Formula	Case	Functional	Result
second transition state in the aqueous cleavage of the Si-N bond of Si(NH2)3-N(SiH3)2 (a cluster model of silicon nitride) by water (helped by NH4⁺)	3 further explicit waters, etchant at 1 mol/L, associative path; at this point: H transfer	ωB97M-V/SMD//B3LYP-D4	Wiberg bond order (WBO) of the silicon–nitrogen bond to the leaving group 0.65; IAO atomic charge at the Si centre 1.72 e; IAO charge on the leaving N -1.33 e
fifth transition state in the aqueous cleavage of the Si-N bond of Si(NH2)2F-NHSiH3 (a cluster model of silicon nitride) by HF2⁻	2 further explicit waters, etchant at 1 mol/L, associative path; at this point: H transfer	ωB97M-V/SMD//B3LYP-D4	Wiberg bond order (WBO) of the silicon–nitrogen bond to the leaving group 0.39; IAO atomic charge at the Si centre 1.86 e; IAO charge on the leaving N -0.93 e
fifth intermediate in the aqueous cleavage of the Si-N bond of Si(NH2)3-NHSi(CH3)3 (a cluster model of SiCN) by water (helped by H3PO4)	3 further explicit waters, etchant at 1 mol/L, associative path; at this point: adduct	ωB97M-V/SMD//B3LYP-D4	Wiberg bond order (WBO) of the silicon–nitrogen bond to the leaving group 0.69; IAO atomic charge at the Si centre 1.73 e; IAO charge on the leaving N -1.17 e
the third transition state in the aqueous cleavage of the Si-N bond of Si(NH2)2-NH in the ring Si(NH2)2NH(SiH2NH)2 (a cluster model of silicon nitride) by HF	3 further explicit waters, etchant at 1 mol/L, associative path; at this point: H transfer	ωB97M-V/SMD//B3LYP-D4	Wiberg bond order (WBO) of the silicon–nitrogen bond to the leaving group 0.76; IAO atomic charge at the Si centre 1.77 e; IAO charge on the leaving N -1.19 e
the intermediate in the aqueous cleavage of the Si-N bond of SiF3-N(SiH3)2 (a cluster model of silicon nitride) by OH⁻ with N(CH3)4⁺	3 further explicit waters, etchant at 1 mol/L, its parts already together, associative path; at this point: adduct	ωB97M-V/SMD//B3LYP-D4	Wiberg bond order (WBO) of the silicon–nitrogen bond to the leaving group 0.70; IAO atomic charge at the Si centre 1.94 e; IAO charge on the leaving N -1.33 e; Wiberg bond index (WBI) for the new Si-O bond 0.71
the first transition state in the aqueous cleavage of the Si-N bond of Si(NH2)3-N(SiH3)2 (a cluster model of silicon nitride) by water (helped by NH4⁺)	3 further explicit waters, etchant at 1 mol/L, associative path; at this point: Si-O forms and H transfer	ωB97M-V/SMD//B3LYP-D4	Wiberg bond order (WBO) of the silicon–nitrogen bond to the leaving group 0.77; IAO atomic charge at the Si centre 1.73 e; IAO charge on the leaving N -1.32 e; Wiberg bond index of the forming Si–O bond 0.11
fifth transition state in the aqueous cleavage of the Si-N bond of Si(NH2)3-NHSiH3 (a cluster model of silicon nitride) by OH⁻ with N(CH3)4⁺	3 further explicit waters, etchant at 1 mol/L, its parts already together, associative path; at this point: Si-N breaks	ωB97M-V/SMD//B3LYP-D4	Wiberg bond order (WBO) of the silicon–nitrogen bond to the leaving group 0.12; IAO atomic charge at the Si centre 1.73 e; IAO charge on the leaving N -1.01 e
fourth transition state in the aqueous cleavage of the Si-N bond of SiF3-NHSiH3 (a cluster model of silicon nitride) by NH2OH (by its O)	3 further explicit waters, etchant at 1 mol/L, associative path; at this point: H transfer	ωB97M-V/SMD//B3LYP-D4	Wiberg bond order (WBO) of the silicon–nitrogen bond to the leaving group 0.55; IAO atomic charge at the Si centre 1.91 e; IAO charge on the leaving N -1.09 e
first intermediate in silicon nitride etching by aqueous HF, modeled as Si-N cleavage in the Si(NHSiH3)2F-NHSiH3 cluster	3 further explicit waters, etchant at 1 mol/L, associative path; at this point: adduct	ωB97M-V/SMD//B3LYP-D4	Wiberg bond order (WBO) of the silicon–nitrogen bond to the leaving group 0.71; IAO atomic charge at the Si centre 1.82 e; IAO charge on the leaving N -1.16 e
the third intermediate in the aqueous cleavage of the Si-N bond of Si(NH2)(OH)2-NH2 (a cluster model of silicon nitride) by F⁻	3 further explicit waters, etchant at 1 mol/L, associative path; at this point: adduct	ωB97M-V/SMD//B3LYP-D4	Wiberg bond order (WBO) of the silicon–nitrogen bond to the leaving group 0.35; IAO atomic charge at the Si centre 1.82 e; IAO charge on the leaving N -0.78 e; Wiberg bond index (WBI) for the new Si-F bond 0.47
fifth transition state in the aqueous cleavage of the Si-N bond of Si(NH2)2F-NHSiH3 (a cluster model of silicon nitride) by HF2⁻ with NH4⁺	3 further explicit waters, etchant at 1 mol/L, its parts already together, associative path; at this point: H transfer	ωB97M-V/SMD//B3LYP-D4	Wiberg bond order (WBO) of the silicon–nitrogen bond to the leaving group 0.45; IAO atomic charge at the Si centre 1.88 e; IAO charge on the leaving N -0.96 e
second intermediate in the aqueous cleavage of the Si-N bond of Si(OH)3-NH2 (a cluster model of silicon nitride) by water (helped by ethylenediamine)	3 further explicit waters, etchant at 1 mol/L, associative path; at this point: adduct	ωB97M-V/SMD//B3LYP-D4	Wiberg bond order (WBO) of the silicon–nitrogen bond to the leaving group 0.39; IAO atomic charge at the Si centre 1.84 e; IAO charge on the leaving N -0.76 e